La2WO5(O2) (P-1) / r2SCAN+rVV10 / net moment 0.00 μB/atom
Cu2RuO5 (No. 15) / DFT (r2SCAN) / energy of formation -0.81 eV/atom
SrRu2O6 (No. 162) / DFT (r2SCAN) / energy of formation -1.67 eV/atom
SiSeF8 (No. 2) / r2SCAN+rVV10 / density 2.90 g/cm³ / energy above competing phases 14 meV/atom / cohesive energy 4.07 eV/atom